Calculated properties

HSE06 run on HgZn4SeTe4 (Cm), at 1.5 GPa finished: lattice parameter along the a axis = 22.37 Å, lattice constant b = 4.293 Å, cell parameter along the c axis = 6.055 Å, mass density = 6.235 g/cm3, nearest-neighbor distance averaged over all atoms = 2.581 Å, shortest bond length from Se to its first coordination sphere = 2.468 Å
HSE06 run on LaScOSe2 (P4/nmm) finished: computed band gap E_g = 0.87 eV
r2SCAN-L run on Ga3Al2PSb4 (R3m) finished: electronic density of states near the Fermi level (within about 0.2 eV) = 0.037 states/eV per atom
PBEsol+D3 run on SnSe2 (P21/c) finished: computed band gap E_g = 1.43 eV [measured: SnSe2 (P-3m1): band gap = 1.02 eV]